DFT results

- antipolar orthorhombic (Pbca) Hf0.5Zr0.5O2 doped with 3.12 cat.% C, cell and ions relaxed to zero stress, single Zr16Hf15CO64 SQS cell: HSE06 on r²SCAN+rVV10 geometries (remark: not checked against measurements) calculated bandgap (counting any defect levels) 5.19 eV
- Pca2₁ ZrO2 with 3.12% Sr on cation sites, compensated by vacancies on 1.56% of O sites, (111) film, +3% biaxial strain, one Zr31SrO63 SQS: HSE06 on r²SCAN+rVV10 geometries (remark: not checked against measurements) calculated bandgap (counting any defect levels) 5.13 eV